Simulation summary

- clean Mo(110), W atom (bonded to 6 C, and to Mo of the surface) of intact adsorbed W(CO)6, surface concentration Γ = 0.89 nm⁻²: r²SCAN+rVV10 (remark: partly dissociated, with a bond stretched by over 18%) smallest bonded W–C distance 2.01 Å, longest W–C bond 2.46 Å, adsorbate–surface W–Mo bond length 2.70 Å, height z (z = 0 at the top heavy atom of the adsorbate-free surface) 2.3 Å